DFT results

When ScPd2Au2 (C2/m) is calculated with r2SCAN, the ε_2 at 3 eV excluding the intraband (Drude) term is 16 and the ε_2 at 5 eV excluding the intraband (Drude) term is 6.3.
When La4Bi2S9 (lanthanum bismuth sulfide) (#62) is calculated with r²SCAN+rVV10, the number of electrons in occupied 5d states per La atom is 1.7, the number of electrons in occupied 4f states per La atom is 0.2, the occupied La 4f band centre relative to the VBM is -1.54 eV, the number of electrons in occupied 6s states per Bi atom is 2.0, the occupied Bi 6s band centre relative to the VBM is -9.96 eV and the number of electrons in occupied 6p states per Bi atom is 2.1.
When SrRuO4F (C2/m) is calculated with r2SCAN, the AFM–PM transition temperature T_N is 17 K, the magnetic ordering temperature in the mean-field approximation is 48 K, the paramagnetic Curie–Weiss temperature is -32 K, the magnon bandwidth is 24 meV, the max. magnon speed is 6.9 km s⁻¹ and the smallest spin wave velocity is 5.2 km s⁻¹.
We ran r2SCAN on La2CuIrO6 (lanthanum copper iridium oxide) (#12) and found that its absolute local spin moment on Cu including SOC is 0.60 μ_B.
When C14H14Br2N6O (#2) is calculated with HSE06, the calculated direct band gap is 3.79 eV and the calculated band gap with SOC is 3.79 eV.
When NbIrGa (P-6m2) is calculated with r2SCAN, the reflectivity for light of wavelength 450 nm is 58 %, the reflectivity for light of wavelength 550 nm is 55 %, the reflectivity for light of wavelength 633 nm is 50 % and the reflectivity for light of wavelength 650 nm is 49 %.
When Sr2CuRuO6 (strontium copper ruthenium oxide) (#87) is calculated with r²SCAN+U, the formation enthalpy is -2.0 eV atom⁻¹.
When the La-Ga-Bi compound La8Ga2Bi (#12) is calculated with r2SCAN, the number of electrons in occupied 4p states per Ga atom is 2.0, the occupied Ga 4p band center relative to the Fermi level is -1.38 eV, the number of electrons in occupied 6s states per Bi atom is 1.6, the occupied Bi 6s band center relative to the Fermi level is -11.00 eV, the number of electrons in occupied 6p states per Bi atom is 3.5 and the occupied Bi 6p band center relative to the Fermi level is -2.72 eV.
We ran r²SCAN shifted to the HSE06 gap on Na4CaH6 (sodium calcium hydride) (#63) and found that its refractive index n_a at 589 nm is 1.76, its index of refraction along b at a wavelength of 589 nm is 1.75 and its n (E ∥ c, λ = 589 nm) is 1.76.
We ran r2SCAN on CsNa2NpF6 (cesium sodium neptunium fluoride) (#146) and found that its formation enthalpy is -3.4 eV atom⁻¹.
When La5Sn3O (lanthanum tin oxide) (#193) is calculated with r2SCAN, the volume per atom is 29 Å³ per atom.
We ran r²SCAN+rVV10 on Ag2InSe3 (silver indium selenide) (#9) and found that its bulk elastic modulus is 56 GPa.
We ran r2SCAN on the Mg-Pd-Ag compound Mg4PdAg (#123) and found that its L* value is 86, its a* is -1, its CIELAB b* is -2 and its chroma C* is 2.
When the Sc-Cu-In compound Sc12CuIn3 (#123) is calculated with r2SCAN, the g(E_F) is 0.74 per eV per atom.
When the Ta-Ru-Rh-Cu compound TaRuRhCu (#216) is calculated with r2SCAN, the ⟨V_Bader⟩(Ta) is 12.6 Å³, the ⟨V_Bader⟩(Ru) is 16.6 Å³, the ⟨V_Bader⟩(Rh) is 16.5 Å³ and the ⟨V_Bader⟩(Cu) is 11.1 Å³.
When ZrNb2V9 (R-3m) is calculated with r2SCAN, the g(E_F) is 1.16 per eV per atom.
We ran r2SCAN on the Sr-Ca-Pd compound Sr2Ca3Pd4 (#14) and found that its number of electrons in occupied 4d states per Pd atom is 9.7 and its occupied Pd 4d band center relative to the Fermi level is -2.70 eV.
We ran r2SCAN on V12GaAs3 (vanadium gallium arsenide) (#47) and found that its real part ε_1 of the complex permittivity for 633 nm light is 2.8 and its optical dielectric constant (imaginary part, 633 nm) is 36.
When ZrNb3In2C2 (zirconium niobium indium carbide) (#156) is calculated with r2SCAN, the ħω_p is 3.21 eV, the √⟨v_F²⟩ is 4.40 ×10⁵ m/s, the electrical resistivity times electron MFP is 22.2 ×10⁻¹⁶ Ω m², the lowest free-carrier plasma energy is 2.42 eV, the maximum Drude plasma frequency is 3.55 eV and the ρ_0λ along the best axis is 18.5 ×10⁻¹⁶ Ω m².
When Li6ZnI8 (lithium zinc iodide) (#225) is calculated with r²SCAN+rVV10, the electron effective mass m* is 0.40 m_e.
We ran r2SCAN on Rh2PdPt6 (C2/m) and found that its calculated band gap with SOC is 0.00 eV.
We ran r2SCAN on MgPtPuO6 (magnesium platinum plutonium oxide) (#163) and found that its effective mass of holes in the a–b plane is 14 m_e.
When AcGaSe2 (P21/m) is calculated with r²SCAN+rVV10 shifted to the HSE06 gap, the calculated absorption threshold measured from the band-gap energy is 0.28 eV, the energy at which direct absorption first reaches 10 per micrometre is 2.72 eV, the direct-transition absorption coefficient α(589 nm) is 0.00 per μm and the ideal PCE at 0.5 μm absorber thickness (direct transitions only) is 10.0 %.
When Sr2PdHfO6 (strontium palladium hafnium oxide) (#14) is calculated with r2SCAN, the elastic constant C11 is 282 GPa, the elastic constant C12 is 140 GPa, the elastic constant C13 is 113 GPa, the elastic constant C22 is 284 GPa, the elastic constant C23 is 82.5 GPa and the elastic constant C33 is 325 GPa.